- Si(111), with one H on each top Si atom, reaction Si-H* + Hf(NEtMe)4 → Si-Hf(NEtMe)3* + HNEtMe (ligand exchange on a hydrogen-ended surface), 1.15 nm² cell: r²SCAN+rVV10 (remark: not checked against measurements; crowded by its periodic images) activation barrier (from the adsorbed state) 0.64 eV, transition-state energy (relative to the separated reactants) -0.05 eV, reverse barrier (from the adsorbed products) 0.22 eV
- reaction MoCp(CO)2(NO)* → MoCp(CO)2* + NO* on Mo(110) precovered with 1.1 (Cp) per nm², 1.75 nm² cell: RPBE//rev-vdW-DF2 (remark: it may split as it lands; only an estimate, as no saddle converged) activation barrier from the adsorbed reactant 0.44 eV